First-principles data

low-density a-InGaZnO₄ (ρ = 5.24 g/cm³), O atom (bonded to 1 In, 1 Ga and 1 Zn; 3.26 Å from the defect) at interstitial H (charge +1; as a hydroxyl; nearest metals Zn at 2.6 Å, Zn at 2.6 Å, In at 2.8 Å, In at 2.9 Å and Ga at 3.2 Å) / DFT-r2SCAN (remark: not checked against measurements; a learned potential made the glass; without the cell's charged background, about 0.2 eV higher per unit of positive charge; with the core hole its sign may differ) / initial-state contribution to the O 1s binding energy shift from the average over O atoms in the defect-free film -0.42 eV / O 1s binding energy shift in the initial-state approximation, relative to the same atom without the defect -0.04 eV